Calculated properties

- cubic Y2O3 in Ia-3, interstitial H next to interstitial H, charge +1, spin 1/2, about C1 symmetry, nucleus: H with 6 O at 2.33 to 2.59 Å and 4 Y at 2.40 to 2.46 Å, part of the defect and with the most spin: DD-PBE0 on HSE06 geometries (remark: this charge is never the stable one) ¹H isotropic hyperfine coupling constant 1112 MHz, axial component b of the ¹H hyperfine tensor (with A∥ = a + 2b) 0.77 MHz, net spin within the atom's Voronoi cell 0.610 electrons